DFT results

bare C54-TiSi2(001), surface Ti atom (bonded to 7 Si, and to S of the adsorbate; 0.1 Å below the adsorbate-free surface's top heavy atom) beside adsorbed atomic S, coverage 0.64 per nm² / r²SCAN+rVV10 (remark: the thin slab distorts; the surface is metastable, as it has a lower form) / smallest bonded Ti–Si distance 2.53 Å / distance from Ti to its farthest bonded Si neighbor 2.99 Å / Ti–S(ads) bond length 2.75 Å